{"compound": "adsorbate-free amorphous Al2O3", "system": "reaction AlCl3(PMe3)* + 3 H* (on O) → Al vacancy holding 3 H + AlCl3(PMe3)(g) at a top Al atom (originally bonded to 3 O), simulation cell with a 1.11 nm² cross-section parallel to the surface", "method": "rev-vdW-DF2//r2SCAN+rVV10", "remark": "not checked against measurements; a state may be metastable; one patch of a glass that a learned potential made", "desorption energy of the etch product [eV]": 2.13}
{"compound": "AlF3 in amorphous form", "system": "reaction AlI3* → Al vacancy + AlI3(g) at a top Al atom (originally bonded to 5 F), simulation cell with a 1.39 nm² cross-section parallel to the surface", "method": "rev-vdW-DF2//r2SCAN+rVV10", "remark": "not checked against measurements; a state may be metastable; one site of one small amorphous model", "desorption energy of the etch product [eV]": 2.18}
{"compound": "chlorinated m-HfO2(-111) with 9.2 Cl/nm²", "system": "reaction Hf(HCOO)4* → Hf vacancy + Hf(HCOO)4(g) at a top Hf atom (originally bonded to 4 O and 3 Cl), simulation cell with a 1.31 nm² cross-section parallel to the surface", "method": "rev-vdW-DF2//r2SCAN+rVV10", "remark": "not checked against measurements; includes the strain of a crowded layer; may include a rearrangement of the surface", "desorption energy of the etch product [eV]": 3.53}
{"compound": "β-ZrF4(100) surface", "system": "reaction Zr(HCOO)2* + 2 F* → Zr vacancy + ZrF2(HCOO)2(g) at a top Zr atom (originally bonded to 6 F), simulation cell with a 1.54 nm² cross-section parallel to the surface", "method": "RPBE//r2SCAN+rVV10", "remark": "not checked against measurements", "desorption energy of the etch product [eV]": 0.56}